a polycrystalline bcc Mo interconnect line with a 1 nm nonconducting liner (trench twice as deep as wide, 295 K, diffuse walls, no grain boundaries) was studied in LAK + a Boltzmann-Landauer line model (remark: not checked against measurements; some of the line model's inputs missed their lab checks), where its resistance per length, 12 nm wide trench equals 491 Ω/μm. a polycrystalline fluorite CoSi2 interconnect line with a 1 nm nonconducting liner (aspect ratio 2, 295 K, diffuse walls, grain length = line width) was studied in PBEsol + a Boltzmann-Landauer line model (remark: not checked against measurements; some of the line model's inputs missed their lab checks; the grain boundaries' resistance may not be converged; a grain boundary is taken without spin, though a magnetic state lies lower; the grain boundaries' resistance may depend on the cell), where its resistance per length, 8 nm wide trench equals 6270 Ω/μm, its resistance per length, 10 nm wide trench equals 2930 Ω/μm, its resistance per length, 15 nm wide trench equals 819 Ω/μm, its resistance per length, 20 nm wide trench equals 352 Ω/μm, its resistance per length, 50 nm wide trench equals 31.1 Ω/μm and its resistance per length, 12 nm wide trench equals 1630 Ω/μm. a polycrystalline C11b WSi2 interconnect line with a 0.5 nm nonconducting liner (aspect ratio 2, 295 K, diffuse walls, grain length = line width) was studied in LAK + a Boltzmann-Landauer line model (remark: not checked against measurements; some of the line model's inputs missed their lab checks; the grain boundaries' resistance may depend on the cell; the grain boundaries' resistance may not be converged; another form of a grain boundary would change it), where its resistance per length, 8 nm wide trench equals 30900 Ω/μm, its resistance per length, 10 nm wide trench equals 15000 Ω/μm, its resistance per length, 15 nm wide trench equals 4200 Ω/μm, its resistance per length, 20 nm wide trench equals 1740 Ω/μm and its resistance per length, 50 nm wide trench equals 117 Ω/μm. a polycrystalline fcc Ag metallization line with a 0.5 nm insulating liner (aspect ratio 2, 295 K, diffuse walls, grain length = line width) was studied in r2SCAN + a Boltzmann-Landauer line model (remark: not checked against measurements; some of the line model's inputs missed their lab checks; the grain boundaries' resistance may not be converged; the grain boundaries' resistance may depend on the cell), where its resistance per length, 8 nm wide trench equals 1170 Ω/μm, its resistance per length, 10 nm wide trench equals 589 Ω/μm, its resistance per length, 15 nm wide trench equals 177 Ω/μm, its resistance per length, 20 nm wide trench equals 78.2 Ω/μm and its resistance per length, 50 nm wide trench equals 6.78 Ω/μm. Within LAK + a Boltzmann-Landauer line model, a polycrystalline θ-CuAl2 interconnect line with a 2 nm nonconducting liner (aspect ratio 2, 295 K, diffuse walls, grain length = line width) (remark: not checked against measurements; some of the line model's inputs missed their lab checks; the grain boundaries' resistance may not be converged) is found to have a resistance per length, 10 nm wide trench of 2790 Ω/μm, a resistance per length, 15 nm wide trench of 626 Ω/μm, a resistance per length, 20 nm wide trench of 248 Ω/μm and a resistance per length, 50 nm wide trench of 19.9 Ω/μm. Within r2SCAN + a Boltzmann-Landauer line model, a polycrystalline C54 TiSi2 interconnect line with a 1 nm nonconducting liner (trench twice as deep as wide, 295 K, diffuse walls, grain length a third of the conductor's width) (remark: not checked against measurements; some of the line model's inputs missed their lab checks) is found to have a resistance per length, 12 nm wide trench of 3540 Ω/μm. Within LAK + a Boltzmann-Landauer line model, a polycrystalline fcc Cu interconnect line with no liner (aspect ratio 2, 295 K, diffuse walls, grain length = line width) (remark: not checked against measurements; some of the line model's inputs missed their lab checks; the grain boundaries' resistance may not be converged; the grain boundaries' resistance may depend on the cell) is found to have a resistance per length, 8 nm wide trench of 818 Ω/μm, a resistance per length, 10 nm wide trench of 437 Ω/μm, a resistance per length, 15 nm wide trench of 143 Ω/μm, a resistance per length, 20 nm wide trench of 65.9 Ω/μm and a resistance per length, 50 nm wide trench of 6.32 Ω/μm. a polycrystalline CsCl-type IrAl interconnect line with a 1 nm nonconducting liner (trench twice as deep as wide, 295 K, diffuse walls, no grain boundaries) was studied in PBEsol + a Boltzmann-Landauer line model (remark: not checked against measurements; some of the line model's inputs missed their lab checks), where its resistance per length, 12 nm wide trench equals 949 Ω/μm.